{"formula": "InAlBN3", "sg": "P3m1", "xc": "PBE", "remark": "doubtful: the gap is so narrow that the bands may be inverted", "hole mass (harmonic mean over directions) [m_e]": 0.516}
{"formula": "Ca2WTeO8", "sg": "I-4, no. 82", "xc": "r2SCAN", "remark": "doubtful", "hole mass (harmonic mean over directions) [m_e]": 2.932}
{"formula": "MgVAsO6", "sg": "Cm, no. 8", "case": "at 1.5 GPa", "xc": "r2SCAN", "remark": "doubtful", "hole mass (harmonic mean over directions) [m_e]": 2.164}
{"formula": "MgCd2ZnS4", "sg": "Pmmm", "xc": "r2SCAN", "remark": "doubtful", "hole mass (harmonic mean over directions) [m_e]": 0.395}
{"formula": "MoW3S8", "sg": "Imm2", "case": "+0.8% biaxial strain in the (001) plane", "xc": "optB88-vdW", "hole mass (harmonic mean over directions) [m_e]": 0.665}
{"formula": "NaMn2InTe4", "sg": "I-42m, no. 121", "case": "+4.5% uniaxial strain along [110]", "xc": "r2SCAN", "remark": "doubtful", "hole mass (harmonic mean over directions) [m_e]": 1.960}
{"formula": "GaAl2P3", "sg": "P3m1, no. 156", "case": "on the lattice of InAl2P3", "xc": "PBE+D3(BJ)", "hole mass (harmonic mean over directions) [m_e]": 0.262}
{"formula": "W3MoO12", "sg": "Pmm2, no. 25", "case": "-3% biaxial strain in the (001) plane", "xc": "PBEsol", "remark": "doubtful: the gap is so narrow that the bands may be inverted", "hole mass (harmonic mean over directions) [m_e]": 1.538}
{"formula": "TiSiN2O", "sg": "Cc", "xc": "MS2", "remark": "doubtful", "hole mass (harmonic mean over directions) [m_e]": 2.368}
{"formula": "Cd3ZnSe4", "sg": "Cm, no. 8", "case": "-1% biaxial strain in the (010) plane", "xc": "GLLB-SC", "hole mass (harmonic mean over directions) [m_e]": 0.280}
{"formula": "WMo3S6Se2", "sg": "Cm, no. 8", "case": "+1.5% biaxial strain in the (100) plane", "xc": "PBE", "hole mass (harmonic mean over directions) [m_e]": 0.734}
{"formula": "LiAgF2", "sg": "Cm", "case": "-2.4% uniaxial strain along [100], other dimensions held", "xc": "AM05", "remark": "doubtful", "hole mass (harmonic mean over directions) [m_e]": 6.438}
{"formula": "W3MoSe8", "sg": "P-6m2, no. 187", "case": "at 4 GPa", "xc": "GFN1-xTB (tight binding)", "hole mass (harmonic mean over directions) [m_e]": 0.517}
{"formula": "barium zinc fluoride", "sg": "Cmc21, no. 36", "xc": "PBEsol", "remark": "doubtful", "hole mass (harmonic mean over directions) [m_e]": 2.299}
{"formula": "HfSi2O6", "sg": "C222, no. 21", "xc": "PBE", "remark": "doubtful", "hole mass (harmonic mean over directions) [m_e]": 2.050}
{"formula": "Tl2ZnTiS4", "sg": "C2/m, no. 12", "xc": "PBE", "hole mass (harmonic mean over directions) [m_e]": 0.570}
{"formula": "CaZnO2", "sg": "R3m", "xc": "PBEsol", "hole mass (harmonic mean over directions) [m_e]": 1.446, "shear modulus (Hill average) [GPa]": 16.03, "Young's modulus (Hill average) [GPa]": 45.64, "elastic constant C11 [GPa]": 139.5, "elastic constant C12 [GPa]": 80.08}
{"formula": "Pb3Zr2O7", "sg": "I4/mmm, no. 139", "xc": "revPBE", "hole mass (harmonic mean over directions) [m_e]": 0.593}
{"formula": "Mg2TiGeO6", "sg": "R3", "xc": "LAK", "hole mass (harmonic mean over directions) [m_e]": 1.645}
{"formula": "GaY2N3", "sg": "P3m1, no. 156", "xc": "PBE", "hole mass (harmonic mean over directions) [m_e]": 2.425}
{"formula": "Zr3HfO8", "sg": "P-4m2, no. 115", "case": "+1% biaxial strain in the (001) plane", "xc": "PBE", "remark": "doubtful", "hole mass (harmonic mean over directions) [m_e]": 1.481}
{"formula": "TlNa2AgO2", "sg": "I4mm", "xc": "PBEsol", "hole mass (harmonic mean over directions) [m_e]": 0.579, "shear modulus (Hill average) [GPa]": 10.48, "Young's modulus (Hill average) [GPa]": 28.89, "elastic constant C11 [GPa]": 79.57, "elastic constant C12 [GPa]": 16.73}
{"formula": "Ba2YInSe5", "sg": "Cmc21", "xc": "r2SCAN", "hole mass (harmonic mean over directions) [m_e]": 0.567}
{"formula": "GeSn3Si2N8", "sg": "C2", "case": "+1.5% biaxial strain in the (001) plane", "xc": "PBE", "hole mass (harmonic mean over directions) [m_e]": 1.590}
{"formula": "fluorite-type magnesium fluoride", "case": "-1% uniaxial strain along [110]", "xc": "PBE", "remark": "doubtful", "hole mass (harmonic mean over directions) [m_e]": 2.027}
{"formula": "KLaTi2O6", "sg": "P4/mmm, no. 123", "case": "+1.5% biaxial strain in the (100) plane", "xc": "LDA", "remark": "doubtful", "hole mass (harmonic mean over directions) [m_e]": 1.148}
{"formula": "ZnN2O6", "sg": "Pa-3", "case": "+1.5% uniaxial strain along [111]", "xc": "PBEsol", "hole mass (harmonic mean over directions) [m_e]": 3.441, "energy relative to the unstrained cell [meV/atom]": 0.301, "uniaxial stress, positive in tension [GPa]": 0.909}
{"formula": "SbB2N3", "sg": "C2/m, no. 12", "xc": "LDA", "remark": "doubtful", "hole mass (harmonic mean over directions) [m_e]": 1.044}
{"formula": "In2GaAlO6", "sg": "R3, no. 146", "case": "+1.2% uniaxial strain along [1-100]", "xc": "PBE", "remark": "doubtful", "hole mass (harmonic mean over directions) [m_e]": 1.734}
{"formula": "RbAg3O2", "sg": "P-3m1, no. 164", "xc": "revPBE", "hole mass (harmonic mean over directions) [m_e]": 0.882}
{"formula": "Ge5Si11", "sg": "Pm, no. 6", "case": "+0.5% biaxial strain in the (001) plane", "xc": "r2SCAN", "hole mass (harmonic mean over directions) [m_e]": 0.175, "energy relative to the unstrained cell [meV/atom]": 0.659, "mean in-plane stress, positive in tension [GPa]": 1.097}
{"formula": "GeZr2O6", "sg": "C222, no. 21", "case": "on the lattice of GeTi2O6", "xc": "PBE", "remark": "doubtful", "hole mass (harmonic mean over directions) [m_e]": 3.529}